Calculated properties

When monoclinic Ni2PtIrSi4 in Pm is calculated with DFT (LDA), the density of states within about 0.4 eV of the Fermi level is 0.295 states/eV per atom.
When TlGaGe2Te2 in R3m is calculated with PET-OMAD-S+D3(BJ) (machine-learned potential), the volume is 28 Å³/atom.
When orthorhombic Pd2SiGe in Pmc2_1 is calculated with DFT (LDA), the density of states within about 0.2 eV of the Fermi level is 0.244 states/eV per atom.
When the (110) facet of chalcopyrite InCuSe2 (4.1-Å-thick slab) is calculated with DFT (LDA), the electron affinity is 4.1 eV. As measured, InCuSe2 (chalcopyrite, I-42d) has an electron affinity of 4.58 eV (300 K).
When Ga-site Ge (4-fold site) in beta-Ga2O3 (25% Ge-doped) is calculated with DFT-PBE, the computed widest gap near the Fermi level is 0.899 eV and the computed gap between filled and empty levels is 0.000 eV. In experiments on undoped Ga2O3 (β, C2/m), the band gap is 4.6 eV.
When the (11-20) facet of rhombohedral Zn3Hg2S4Se in R3m (7.9-Å-thick slab) is calculated with PBEsol+D3 (remark: doubtful: it includes the strain energy of another functional's geometry), the surface energy is 0.6 J/m2.
When a neutral Nb vacancy (next to 3 C and 3 N) in trigonal WNb2CN2 in P3m1 (vs. pure elements, 24 atoms/cell) is calculated with RPBE (remark: doubtful: it includes the strain energy of another functional's geometry), the formation energy is 3.9 eV.
When the neutral Cu interstitial in rhombohedral NbSiC2 in R3m (vs. pure elements, 28 atoms/cell) is calculated with DFT-PBE, the formation energy is 1.4 eV.